{"formula": "the reaction Al(CH3CH(CH2)CH3)2F* → Al(CH3CH(CH2)CH3)2* + F* on Al-terminated D023-ZrAl3(110)", "xc": "harmonic transition-state theory on r²SCAN+rVV10//rev-vdW-DF2", "remark": "the same calculation in rev-vdW-DF2 missed its lab check on barriers", "log10 k_fwd (s⁻¹) at 200 °C": 7.8, "log10 k_fwd (s⁻¹) at 300 °C": 8.7, "log10 k_fwd (s⁻¹) at 400 °C": 9.4, "log10 of the reverse rate coefficient in s⁻¹ per surface site at 300 °C, for unit coverages of the reacting species": 10.2, "log10 of the reactive sticking probability at 300 °C": 0.0}
{"formula": "cadmium telluride CdTe", "case": "iridium incorporated on the cadmium sublattice (Ir_Cd)", "xc": "r²SCAN+rVV10", "shortest Ir–Te bond length, q = 0 [Å]": 2.65, "off-center displacement of Ir (charge state 0) [Å]": 0.07, "shortest Ir–Te bond length, q = -1 [Å]": 2.60, "off-center displacement of Ir (charge state -1) [Å]": 0.21}
{"formula": "OH-functionalized Si(111) surface with one group bonded to each top-layer Si", "case": "band of the torsion of OH bonded to Si (2 modes per cell) at the reacting site before the step O-H* + SiMe3(NMe2) → O-SiMe3* + HNMe2, simulation cell of 1.2 nm²", "xc": "PBEsol", "remark": "not checked against measurements; an idealized termination; less sure, as it couples to atoms that were held; rough, from few k-points", "sum of the two in-plane components of the infrared intensity per cell [km/mol]": 2.1}
{"formula": "(101) surface of α-cristobalite SiO2 with 4.9 Q³ silanols/nm²", "case": "band of the bend of CH bonded to two C and Hf (the 5th highest in wavenumber of 6 such; 4 modes per cell) at the reacting site after the step O-H* + HfCp2Me2 → O-Hf(C5H5)2Me* + CH4, simulation cell of 1.6 nm²", "xc": "rev-vdW-DF2", "remark": "not checked against measurements; the product may have lower forms", "surface-normal component of the infrared intensity per cell [km/mol]": 31}
{"formula": "the aqueous equilibrium [Pt(C2HO4)(H2O)3]⁺ ⇌ [Pt(C2O4)(H2O)2] + H2O + H⁺", "case": "ligand, in any protonation state: oxalate", "xc": "ωB97M-V/SMD//B3LYP-D4 with 12 explicit outer waters", "remark": "this method missed its lab check; the method's mean absolute error on like measurements is 1.6 log units", "pK_a at 25 °C": -3.9, "standard molar Gibbs energy of reaction at 25 °C [kJ/mol]": -22.2}
{"formula": "Ag", "sg": "#225", "case": "substitutional Cr on the Ag site at the 1/2⟨110⟩ edge dislocation, 1/2⟨110⟩(111) slip system, dislocation line along ⟨112⟩, one defect every 9.9 Å along the dislocation", "xc": "r²SCAN on PBEsol geometries", "remark": "this method missed its lab check; only the best place tried, as it's hardly bound or is repelled", "defect–dislocation interaction energy, with attraction counted as positive [eV]": -0.01}
{"formula": "wz-Zn0.67Mg0.33O with In and compensating vacancies on 4.17% and 2.08% of the cation lattice sites, respectively", "case": "fully relaxed, single Zn29Mg16In2O48 SQS", "xc": "PBEsol", "remark": "not checked against measurements", "longitudinal acoustic velocity along c (open circuit) [km s⁻¹]": 6.24}
{"formula": "monoclinic O2Zr", "sg": "#14", "case": "sulfur incorporated on the oxygen sublattice (S_O), charge +1, spin 1/2, on the O site with 3 Zr at a mean 2.09 Å, about C1 symmetry, nucleus: Zr with 6 O at 2.06 to 2.27 Å and 1 S at 2.45 Å, 2.45 Å from the atom with the most spin", "xc": "HSE06", "remark": "this charge is never the stable one; the isotropic part lacks core polarization", "⁹¹Zr anisotropic hyperfine coupling constant b (A∥ = a + 2b) [MHz]": -3.16}
{"formula": "amorphous gallium zinc oxide (1:1 Ga:Zn) with one O replaced by N", "xc": "r2SCAN", "remark": "a learned potential made the glass; not checked against measurements, and a related check on crystals missed; a single hole may be bound too weakly", "configurational standard deviation over sites of the effective U [eV]": 0.33}
{"formula": "amorphous multicomponent oxide with In, Ga and Zn cations in a mole ratio of 2:3:1", "case": "O atom (bonded to 1 In and 2 Ga; to 2 In and 1 Ga without the defect; 2.47 Å from the defect) at interstitial H (charge -1; as H on metal; nearest metals In at 1.8 Å, In at 2.1 Å, Ga at 2.7 Å, Ga at 2.8 Å and In at 3.2 Å)", "xc": "LAK on r²SCAN geometries", "remark": "such values missed their lab check; a learned potential made the glass; the structure isn't a minimum in HSE06; usually not the lowest form at this charge; includes a lasting rearrangement of the glass", "¹⁷O QCC (C_Q) [MHz]": 4.51}
{"formula": "single Zr atom adsorbed at an A-type, square-microfaceted step of Ti(0001)", "xc": "transition-state theory on r²SCAN+rVV10 with PBEsol's prefactor", "remark": "this method missed its lab check on barriers; the prefactor is assumed, and may be tenfold off", "push-out rate per path for descending the step at 25 °C [s⁻¹]": 30, "push-out rate per path for descending the step at 100 °C [s⁻¹]": 4700, "push-out rate per path for descending the step at 250 °C [s⁻¹]": 1.5e+06, "push-out rate per path for descending the step at 400 °C [s⁻¹]": 3.5e+07}
{"formula": "surface step SiH2Cl2* → SiH2Cl* + Cl* on the Si-terminated (011) facet of MnP-structured RhSi (axis convention b < a < c) at 12.6 Si/nm² precoverage", "case": "A = 1.58 nm²", "xc": "RPBE//rev-vdW-DF2", "remark": "the surface itself rearranges; the search may have missed a lower arrangement of the layer", "reverse activation energy relative to the separately adsorbed products [eV]": 1.53}
{"formula": "hexagonal La2O3", "sg": "#164", "case": "chromium incorporated on the lanthanum sublattice (Cr_La), charge -2, spin 5/2, about C1 symmetry, nucleus: O with 5 La at 2.42 to 2.80 Å, 3.0 Å from the atom with the most spin", "xc": "HSE06", "remark": "this charge is never the stable one; the ground state is unsure", "p-orbital spin population in the atom's PAW sphere [electrons]": 0.028}
{"formula": "first intermediate in the aqueous cleavage of the Si-N bond of Si(NH2)2(OH)-N(SiH3)2 (a cluster model of silicon nitride) by two HF", "case": "3 further explicit waters, etchant at 1 mol/L, its parts already together, associative path; at this point: adduct", "xc": "B3LYP-D4/C-PCM", "Si–N distance to the leaving group [Å]": 1.762, "new Si–F bond length [Å]": 1.713, "angle θ between the newly formed bond and the bond to the leaving group (LG) [deg]": 96}
{"formula": "amorphous In-Ga-Zn oxide (In:Ga:Zn = 3:2:1)", "case": "H atom (neighbours Zn at 1.74 Å (which has 4 O), In at 1.94 Å (4 O); nearest O at 2.72 and 2.81 Å) at an O vacancy holding one H (charge 0; as H on metal; the missing O was bonded to 2 In, 1 Ga and 1 Zn; nearest metals Zn at 1.9 Å, Ga at 2.0 Å, In at 2.5 Å, In at 3.0 Å and In at 3.6 Å)", "xc": "HSE06 on r²SCAN geometries", "remark": "a learned potential made the glass; it may ionize in a larger cell; this form is never the stable one in HSE06", "spin-up minus spin-down s-electron count in the atomic PAW sphere [electrons]": 0.020}
{"formula": "reaction Al(acac)(CH3)2* → Al(acac)(CH3)* + CH3* on Al/Cu-terminated θ-CuAl2(101)", "case": "acac: acetylacetonate", "xc": "rev-vdW-DF2", "remark": "this method missed its lab check", "Ea from the adsorbed reactant [eV]": 0.70, "ETS relative to the gas-phase reactant [eV]": -0.47}